According to PBEsol, the band of the symmetric Si-Cl stretch of Cl bonded to Si (mixed with the Ge-Si stretch of Si bonded to three Cl and Ge; the higher in wavenumber of 2 such; one mode per cell) at the reacting site after the step SiHCl3(g) → SiCl3* + H* (at the two atoms of one dimer (bare Si and bare Ge)) on Si(001)-2×1 surface without adsorbates (in-plane cell area of 2.4 nm²) (remark: the product may have lower forms) has a harmonic wavenumber of 499 cm-1.
At the r²SCAN level, the P–vacancy complex (PN–VGa) in wurtzite GaN (P6₃mc, No. 186) (charge -3, Cs symmetry, local vibrational mode: the 3rd highest of 3, in a phonon gap) (remark: its lab check passed, but had no case like this) shows a harmonic wavenumber of 400 cm-1.
At the PBEsol level, the band of the bend of OH bonded to two Hf (the highest in wavenumber of 3 such; one mode per cell) at the reacting site before the step O-H* + SiMe3(NMe2) → O-SiMe3* + HNMe2 on HfO₂ (amorphous, surface OH: 6.7 nm⁻²) (in-plane cell area of 1.2 nm²) (remark: such values missed their lab check in r2SCAN+rVV10; one small patch, and a learned potential made the glass) shows a harmonic wavenumber of 927 cm-1.
At the rev-vdW-DF2 level, the band of the O-H stretch of weakly hydrogen-bonded OH bonded to Si (the lower in wavenumber of 2 such; one mode per cell) at the reacting site before the step O-HfCl3* + O → O-HfOCl2* + Cl (earlier: HfCl4 binds at O-H and loses Cl as HCl) on OH-terminated α-cristobalite SiO₂(101) with 4.9 single Si-OH groups per nm² (in-plane cell area of 1.6 nm²) (remark: such values missed their lab check in r2SCAN+rVV10) shows a harmonic wavenumber of 3555 cm-1.
At the PBEsol level, the band of the rock of CH3 bonded to N (the highest in wavenumber of 4 such; one mode per cell) at the reacting site before the step NMe2* + H* → HNMe2 (earlier: HNMe2 dissociates at a bond to H) on uncovered (110) face of molybdenum (in-plane cell area of 1.1 nm²) (remark: such values missed their lab check in r2SCAN+rVV10) shows a harmonic wavenumber of 1148 cm-1.
According to rev-vdW-DF2, the band of the bend of GeH bonded to Ge and two Si (2 modes per cell) at the reacting site before the step O-H* + Hf(NMe2)4 → O-Hf(NMe2)3* + HNMe2 on Si₀.₅Ge₀.₅(100) surface with OH on the dimer Si and H on the dimer Ge, in a zigzag pattern along each row (in-plane cell area of 1.2 nm²) (remark: one random arrangement of the alloy) has a harmonic wavenumber (intensity-weighted mean) of 530 cm-1.
At the RPBE level, the O–vacancy complex (OSe–VW) in 2H-WSe₂ (2H polytype, at the measured lattice, charge -2, C1 but nearly Cs symmetry, local vibrational mode: the 3rd highest of 3) (remark: the ground state's spin is unsure; may lie within the host's longitudinal optical band) shows a harmonic wavenumber (72-site cell, one k-point) of 307 cm-1.
At the HSE06 at r²SCAN's lattice level, the N–Sc complex (NO–ScZr) in monoclinic ZrO₂ (P2₁/c, No. 14) (charge +4, at a 3-fold site of O, C1 symmetry, local vibrational mode: the 2nd highest of 2) (remark: its lab check passed, but had no case like this; the structure may be metastable in r2SCAN) shows a harmonic wavenumber (72-site cell, one k-point) of 984 cm-1.
According to PBEsol, the band of the bend of OH bonded to three La (the 4th highest in wavenumber of 4 such; one mode per cell) at the reacting site after the step O-H* + O-HfCl3* → (O)2HfCl2* + HCl (earlier: HfCl4 binds at O-H and loses Cl as HCl) on hydroxylated hexagonal La₂O₃(0001) with 10.0 × 10¹⁴ OH per cm² (in-plane cell area of 1.2 nm²) (remark: such values missed their lab check in r2SCAN+rVV10; one of several forms of this termination; the product may have lower forms; less sure, as it couples to atoms that were held) has a harmonic wavenumber of 452 cm-1.
According to PBEsol, the N–vacancy complex (NB–VB) in h-BN (P6₃/mmc, No. 194) (at the measured lattice, charge 0, Cs symmetry, local vibrational mode: the only one, mainly a stretch of N-N) (remark: may lie within the host's longitudinal optical band) has a harmonic wavenumber of 1565 cm-1.
According to RPBE, the O–Ti complex (OS–TiMo) in molybdenite (MoS₂) (P6₃/mmc, No. 194) (2H polytype, at the measured lattice, charge 0, Cs symmetry, local vibrational mode: the 3rd highest of 4) (remark: may lie within the host's longitudinal optical band) has a harmonic wavenumber of 469 cm-1.
At the r²SCAN+rVV10 level, the band of the symmetric Ru-F stretch of F bonded to three Ru (one mode per cell) at the reacting site after the step WF6 → WF5* + F* on bare Ru(0001) (1.0 nm² cell) (remark: such values missed their lab check in r2SCAN+rVV10; the product may have lower forms) shows a harmonic wavenumber of 384 cm-1.
According to rev-vdW-DF2, the band of the C-C stretch of CH bonded to two C and Ir (mixed with the skeletal bend at Ir bonded to two C and 9 Ir; the 3rd highest in wavenumber of 3 such; one mode per cell) at the reacting site after the step RuCp2 → Ru(C5H5)* + C5H5* on bare Ir(111) (1.0 nm² cell) (remark: such values missed their lab check in r2SCAN+rVV10; the product may have lower forms) has a harmonic wavenumber of 960 cm-1.
According to r²SCAN+rVV10, the band of the Si-H stretch of SiH bonded to two Ge and Si (one mode per cell) at the reacting site after the step AsH3(g) → AsH2* + H* (at the two atoms of one dimer (bare Si and bare Si)) on 2×1 reconstruction of clean Si₀.₂₅Ge₀.₇₅(001) (in-plane cell area of 2.5 nm²) (remark: the product may have lower forms) has a harmonic wavenumber of 2160 cm-1, an anharmonic wavenumber (Morse estimate) of 2080 cm-1 and a harmonic wavenumber with D in place of H of 1554 cm-1.
According to PBEsol, the band of the bend of OH bonded to two Al (mixed with the bend of OH bonded to two Al and Ru; the lower in wavenumber of 2 such; one mode per cell) at the reacting site after the step O-H* + Ru(EtCp)2 → O-Ru(EtCp)* + EtCpH on (0001)-oriented α-Al₂O₃ with a hydroxylated surface (15.3 bridging OH sites/nm²) (in-plane cell area of 1.4 nm²) (remark: such values missed their lab check in r2SCAN+rVV10; the product may have lower forms; less sure, as it couples to atoms that were held) has a harmonic wavenumber of 621 cm-1.
According to RPBE at r²SCAN's lattice, the Si–vacancy complex (SiGa–VGa) in zincblende GaAs (F4̄3m, No. 216) (charge 0, Cs symmetry, local vibrational mode: the highest of 3) (remark: the ground state's spin is unsure) has a harmonic wavenumber (64-site cell, one k-point) of 378 cm-1.
At the r²SCAN+rVV10 level, a gain peak (mostly the Mo-O stretch of O bonded to Mo) in the infrared difference spectrum (after less before, reacting groups only, field normal to the surface, 20 cm-1 line width) of the step MoO2Cl2 → MoO2Cl* + Cl* on bare rutile TiO2(110) (1.1 nm² cell) (remark: such values missed their lab check in r2SCAN+rVV10; the product may have lower forms) shows a harmonic wavenumber of 1038 cm-1.
According to PBEsol at r²SCAN's lattice, the B–Ga complex (BSi–GaSi) in 4H-SiC (4H polytype, charge -1, C1 symmetry, local vibrational mode: the 2nd highest of 3, in a phonon gap) (remark: its lab check passed, but had no case like this) has a harmonic wavenumber (96-site cell, one k-point) of 697 cm-1.
According to RPBE at r²SCAN's lattice, the F–H complex (F_O–Hᵢ) in C-type Sc₂O₃ (charge -1, C1 symmetry, local vibrational mode: the 2nd highest of 3) has a harmonic wavenumber (80-site cell, one k-point) of 1261 cm-1.
At the r²SCAN+rVV10 level, the band of the bend of OH bonded to Ga (the higher in wavenumber of 2 such; one mode per cell) at the reacting site before the step O-H* + TiCl4 → O-TiCl3* + HCl on InGaZnO₄ (amorphous, surface OH: 6.9 nm⁻²) (in-plane cell area of 1.2 nm²) (remark: such values missed their lab check in r2SCAN+rVV10; one small patch, and a learned potential made the glass) shows a harmonic wavenumber of 987 cm-1 and a harmonic wavenumber with D in place of H of 732 cm-1.
According to r²SCAN, the Ga–N complex (GaSn–NO) in rutile SnO₂ (charge +4, C1 symmetry, local vibrational mode: the 4th highest of 4 found about its light atoms, in a phonon gap) (remark: its lab check passed, but had no case like this) has a harmonic wavenumber of 430 cm-1, a harmonic wavenumber (¹⁵N in place of ¹⁴N at the defect's N) of 427 cm-1 and a harmonic wavenumber (¹⁸O in place of ¹⁶O at an O 1.27 Å from the defect's N) of 425 cm-1.
According to r²SCAN, the Ge–Si complex (GeY–SiY) in C-type Y₂O₃ (charge +2, C1 symmetry, further mode above the host's phonon bands: the 2nd highest of 3, largest on an O with 1 Ge, 2 Y and 3 O as neighbours) has a harmonic wavenumber of 662 cm-1.
At the rev-vdW-DF2 level, the band of the In-Cl stretch of Cl bonded to In (one mode per cell) at the reacting site after the step MoO2Cl2 → MoO2Cl* + Cl* on bare InP(110) (1.5 nm² cell) (remark: the product may have lower forms) shows a harmonic wavenumber of 309 cm-1.
At the r²SCAN+rVV10 level, a loss peak (mostly the symmetric N-H stretch of weakly hydrogen-bonded NH2 bonded to Al) in the infrared difference spectrum (after less before, reacting groups only, field normal to the surface, 20 cm-1 line width) of the step N-H* + N-Hf(NH2)3* → (N)2Hf(NH2)2* + NH3 (earlier: HfCl4 binds at N-H and loses Cl as HCl, then NH3 replaces the grafted group's Cl with NH2, releasing HCl (three times)) on AlN(101̄0) surface with each top-layer Al capped by one NH₂ and each top-layer N by one H (in-plane cell area of 0.9 nm²) (remark: the product may have lower forms) shows a harmonic wavenumber of 3462 cm-1.